AuAl2 (Fm-3m), free-standing 0.96 nm diameter [100] nanowire, 24 atoms per repeat, as Al16Au8, 300 K, current along the wire
functional: RPBE on rescaled r2SCAN geometries
remark: not checked against measurements
ballistic electrical conductance for a chemical potential shift of -0.2 eV: 6.63 G₀
ballistic electrical conductance for a chemical potential shift of -0.1 eV: 4.96 G₀
ballistic electrical conductance for a chemical potential shift of +0.1 eV: 4.28 G₀
ballistic electrical conductance for a chemical potential shift of +0.2 eV: 3.25 G₀

ZrN (Fm-3m), S trapped at a vacancy of Zr, S next to 1 N, including the vacancy's formation, S taken from S2 gas, removed Zr referred to the pure element
functional: PBEsol on rescaled r2SCAN geometries
remark: not checked against measurements
dissolution energy neglecting zero-point vibrations: 5.44 eV
solution energy including r2SCAN zero-point energy: 5.48 eV

hydroxylated (-111)-oriented monoclinic HfO2 surface with 2.3 × 10¹⁴ terminal and 2.3 × 10¹⁴ bridging OH per cm², gain peak (mostly the O-H stretch of hydrogen-bonded OH bonded to three Hf) in the infrared difference spectrum (after less before, reacting groups only, field normal to the surface, 20 cm-1 line width) of the step O-H* + O-MoO2Cl* → (O)2MoO2* + HCl (earlier: MoO2Cl2 binds at O-H and loses Cl as HCl), A_cell = 1.3 nm²
functional: r2SCAN+rVV10
remark: such values missed their lab check in r2SCAN+rVV10; other bonds also changed, which the equation doesn't show; the product may have lower forms
harmonic vibrational frequency: 3619 1/cm

amorphous 3:1:1 indium-gallium-zinc oxide, O atom (of a hydroxyl; neighbours Zn at 1.97 Å (which has 4 O), In at 2.17 Å (6 O), In at 2.60 Å (6 O); H at 0.975 Å; 0.98 Å from the defect) at interstitial H (charge -1; as a hydroxyl; nearest metals Zn at 2.4 Å, In at 2.6 Å, Ga at 2.6 Å, In at 2.7 Å and In at 2.9 Å)
functional: r²SCAN
remark: not checked against measurements; a learned potential made the glass; metals trap two of the electrons, and in HSE06 such forms are almost never as stable as charge +1; includes a lasting rearrangement of the glass; without the cell's charged background, about 0.2 eV higher per unit of positive charge; with the core hole its sign may differ
initial-state chemical shift of the O 1s binding energy from its mean in the defect-free film: 0.54 eV
initial-state chemical shift of the O 1s XPS binding energy from the same atom's defect-free value: 0.88 eV

cubic silicon (Fd-3m, #227), Nb dopant on the Si lattice site at the Shockley partial with 90° between its line and Burgers vector, Burgers vector 1/6⟨112⟩, line along ⟨110⟩, glide plane (111), core structure: glide set, with the double-period reconstruction, one defect per 15.4 Å of line
functional: r²SCAN
nearest-neighbor distance of Nb in bulk, q = 0: 2.51 angstrom
q_Löwdin(Nb), bulk, defect charge 0: 0.60 e
Hirshfeld magnetic moment of Nb in the bulk in charge state 0: 0.73 μ_B
defect-induced volume change upon relaxation in the bulk, charge 0: 10.0 Å3

nitrided SiO2 on the 4H-SiC{0001} faces, Si atom (bonded to 4 O at 1.56 to 1.83 Å; 2.9 Å from the defect's centre; 3.4 Å into the amorphous SiO2 from the interface at the C face (000-1) of 4H-SiC) at an O vacancy (charge +2; 4.3 Å into the amorphous SiO2 from the interface at the C face (000-1) of 4H-SiC) in a stack
functional: HSE
remark: one small model of the interface; atoms move off their sites
IAO partial charge on Si in the ground state: 1.86 e

GaN(10-10) with one NH2 on each surface Ga atom and one H on each surface N atom, Ga atom (in CH5GaN; bonded to N and C, and to 2 N of the surface) of the adsorbed product of the step N-GaMe2* + NH3 → N-GaMe(NH2)* + CH4 (earlier: GaMe3 binds at N-H and loses Me as CH4), θ = 1.01 nm⁻²
functional: r2SCAN on r2SCAN+rVV10 geometries
remark: the product may have lower forms
ground-state partial charge on Ga from Bader analysis: 1.53 e
Ga Bader charge (core-hole state, incl. hole charge): 1.85 e
extra electrons in the adsorbate's Bader volumes with the core hole relative to the ground state (overestimate of charge transfer): 0.37

gas-phase dissociative ionization e⁻ + In(SiMe3)Cl2 → In(SiMe3)Cl + Cl⁺ + 2 e⁻
functional: CCSD(T)//ωB97X-D3(BJ)
remark: not checked against measurements
thermodynamic energy threshold E_thr at 0 K: 16.85 eV

gaseous Cu(acac)(thf), name: (acetylacetonato)(tetrahydrofuran)copper
functional: ωB97X-D3(BJ)
shortest centre–ligand Cu–O bond distance: 1.906 angstrom
maximum Cu–O distance (central atom to ligand): 2.088 angstrom
minimum bond angle θ(O–Cu–O): 98 degrees
max. bond angle O-Cu-O: 160 degrees

inward diffusion of C at the Si-terminated MnP-type RhSi(011) surface, axes b < a < c, 1.3 C atoms/nm², from its most stable site on the surface to that up to 2.15 Å deep
functional: RPBE + harmonic transition-state theory on rescaled rev-vdW-DF2 geometries and vibrations
remark: not checked against measurements; a lower route may have been missed
lg(k/s⁻¹) at 200 °C: -4.5
lg(k/s⁻¹) at 300 °C: -1.4
lg(k/s⁻¹) at 400 °C: 0.7

a free-standing (001) film of 6 cation layers cut from polar orthorhombic (Pca21) Hf0.5Zr0.5O2, polar axis c, Hf and Zr in alternate planes, 1×2 cell, with 2 × (OH⁻ added on the positive face and H⁺ added on the negative face), doped with 1 Mg for Hf and 1 O vacancy per 53 Å² cell, dopants in the outermost cation layer at the polarization's negative face
functional: one-shot HSE06 on r2SCAN+rVV10 orbitals and geometries
remark: the same calculation in r2SCAN+rVV10 missed its lab check; includes a lasting rearrangement of the host; the doped film is only metastable with the dopants in the middle; includes a rearrangement of a face with the dopants in the middle
E_seg relative to the middle of the film (negative means favorable): -0.977 eV per Mg

the first transition state in the aqueous cleavage of the Ga-O bond of Ga(OH)2(H2O)-OSn(OH)3 (a cluster model of an oxide of In, Ga, Zn or Sn, such as IGZO or ITO) by HF, 3 further explicit waters, etchant at 1 mol/L, a path on which the metal first binds the new group; at this point: Ga-F forms and 3 H transfers
functional: B3LYP-D4/C-PCM
Ga–O distance to the leaving group: 1.940 angstrom
imaginary frequency (absolute value): 114 1/cm
forming Ga–F bond distance: 2.383 angstrom
angle between the incoming and leaving groups at the reaction center: 79 degrees

gaseous SbMe2(tBu)⁺, doublet, cation of: (tert-butyl)dimethylantimony
functional: ωB97X-D3(BJ)
zero-point vibrational energy (ZPVE): 5.306 eV

bilayer of α-In2Se3-type Al2Te3 (fourfold side down) on α-In2Se3-type Al2Te3 (fourfold side up) in AcBbA AcCbA stacking, stacking listed bottom to top, anions in uppercase
functional: rev-vdW-DF2
remark: not checked against measurements; sensitive to the choice of valence shells
energy relative to AcBbA BaAcB stacking: 84.59 meV per unit cell
interlayer distance between facing atomic planes: 4.232 angstrom

alpha-quartz silicon dioxide (P3221, #154), S(O)-Ga(Si) pair, charge +2, spin 1/2, about C1 symmetry, nucleus: O with 1 Si at 1.62 Å and 1 Ga at 1.75 Å, 2.78 Å from the atom with the most spin
functional: HSE
principal component of A(¹⁷O) with the smallest absolute value: -13.0 MHz
oxygen-17 hyperfine interaction tensor eigenvalue with the middle absolute value: -13.1 MHz
largest-magnitude principal value of the ¹⁷O hyperfine tensor: -32.0 MHz
core correction A_1c to the ¹⁷O Fermi-contact hyperfine coupling: 4.83 MHz

β-Ga2O3 (C2/m), Ca on Ga's site next to Zr on Ga's site, charge 0, on the Ga site with 6 O at 1.94 to 2.07 Å, atom: Zr with 6 O at 1.96 to 2.19 Å, part of the defect
functional: HSE06 ΔSCF on r2SCAN geometries
remark: such values missed their lab check, which had only other elements
Zr 3d XPS chemical shift vs. Zr on the Ga site (q = +1): -0.63 eV